WAg3 (Pmmm)
functional: r2SCAN
near-Fermi-level density of states (DOS, window half-width ≈ 0.2 eV): 0.486 states/eV per atom
mean carrier speed at the Fermi energy: 4.638 10⁵ m/s
polarization-averaged intraband plasma energy: 4.901 eV
direction-averaged resistivity scaling figure of merit (ρ$_{0λ}$): 13.65 10⁻¹⁶ Ω m²